HgSiNSb (P3m1) by hybrid DFT (HSE06) => computed band gap 0.00 eV
MgCdZn2S4 (Pm) by DFT-PBE (remark: without LO-TO splitting) => highest zone-center phonon 343 cm-1